Br6EuNa3 (space group R3) was studied in r2SCAN+rVV10, where its theoretical band gap equals 0.14 eV.
Within r2SCAN+rVV10, C12H13B2N (space group P-1) is found to have a mean electron mass of 9.20 m_e.
Within r2SCAN+U, Co2Fe3O24P6W (space group R3) is found to have a distance to the next valence band of its spin of 0.90 eV and a distance to the valence top of the other spin of 0.83 eV.
Zn2NiIrO6 (space group P21/c) was studied in r2SCAN+U, where its bulk modulus equals 179 GPa.
CoMgO12P4 (space group C2/c) was studied in r2SCAN+U, where its electron density of states mass equals 27 m_e, its effective density of conduction states at 300 K equals 3.5e+21 per cm³, its distance to the next conduction band of its spin equals 1.07 eV, its hole density of states mass equals 16 m_e, its effective density of valence states at 300 K equals 1.7e+21 per cm³ and its distance to the next valence band of its spin equals 0.26 eV.
Ba2O6YZr (space group Fm-3m) was studied in DFT (r2SCAN), where its site moments (O) equals 0.17 μB.
AgBiPd4 (space group C2/m) was studied in DFT (r2SCAN), where its permittivity at 633 nm (ε1) equals -8.8 and its permittivity at 633 nm (ε2) equals 17.
CaCl6NdTl (space group P-31c) was studied in hybrid DFT (HSE06) (remark: 4f levels left out), where its theoretical band gap equals 5.16 eV.
IrO12Sc6 (space group R-3) was studied in DFT (r2SCAN), where its sizes of spin moments (with spin-orbit coupling, Ir) equals 1.11 μB.
Within r2SCAN+rVV10, AgBr2Cs2F2 (space group Cmce) is found to have a distance to the next valence band of its spin of 0.00 eV.
Within hybrid DFT (HSE06), CrMgMnS4 (space group C2/c) is found to have a theoretical least direct gap of 0.92 eV.
Co2CuO4 (space group I41/amd) was studied in r2SCAN+U, where its mean spins with what they induce (Cu) equals 1 μB.
CdNaSb (space group Pnma) was studied in r2SCAN+rVV10, where its energy of formation equals -0.42 eV/atom.
Within DFT (r2SCAN), CuAg4Ga4 (space group I4/mmm) is found to have a colour CIELAB (L*) of 90, a colour CIELAB (a*) of 0.00, a colour CIELAB (b*) of 1 and a colour CIELAB (C*) of 1.
KHg(CN)2Cl·H2O (space group Pnma) was studied in r2SCAN with spin–orbit coupling, where its r2SCAN gap with the coupling equals 3.28 eV.
Ni2MnV3(PO4)6 (space group P1) was studied in r2SCAN+U, where its mean electron mass equals 15.00 m_e.
Within DFT (r2SCAN), CaCuS3Sc (space group P21/m) is found to have an energy above hull of 5 meV/atom, a cohesive energy of 4.96 eV/atom and a density of 3.47 g/cm³.
Br5IK6 (space group C2/m) was studied in r2SCAN with spin–orbit coupling, where its r2SCAN gap with the coupling equals 4.65 eV.
Sc2NbCu (space group P4/mmm) was studied in DFT (r2SCAN), where its width of hyperbolic range equals 0.00 eV and its mean interband ε2 from 800 to 2500 nm equals 44.
Ta4W (space group I4/m) was studied in DFT (r2SCAN), where its shear modulus equals 75.7 GPa, its Young's modulus equals 204 GPa, its Poisson ratio equals 0.34, its density equals 17.1 g/cm³, its hydrostatic bulk modulus equals 219 GPa and its universal anisotropy index equals 0.05. As measured, Ta0.8W0.2 (alloy, Im-3m) has a Young's modulus of 269 GPa (polycrystal, powder metallurgy, read from smoothed curve).
Within r2SCAN+U, Br2F5K3Mn2 (space group I4/mmm) is found to have an electron mass (in the ab plane) of 0.50 m_e and an electron mass (along c) of 0.43 m_e.
Within DFT (r2SCAN), Ag4InZn4 (space group I4/mmm) is found to have a volume of 16.5 Å³/atom.
TlAgRhF6 (space group P312) was studied in DFT (r2SCAN), where its electrons per atom (filled shells, Tl 6s) equals 1.9, its band centre from the valence band top (filled shells, Tl 6s) equals -2.38 eV, its electrons per atom (filled shells, Tl 6p) equals 0.3, its band centre from the valence band top (filled shells, Tl 6p) equals -4.14 eV, its electrons per atom (filled shells, Ag 4d) equals 9.8 and its band centre from the valence band top (filled shells, Ag 4d) equals -1.20 eV.
SrMgPt2Ga (space group I-4m2) was studied in DFT (r2SCAN), where its elastic constant (C11) equals 117 GPa, its elastic constant (C12) equals 63.4 GPa, its elastic constant (C13) equals 81.2 GPa, its elastic constant (C33) equals 139 GPa, its elastic constant (C44) equals 31.8 GPa and its elastic constant (C66) equals 29.3 GPa.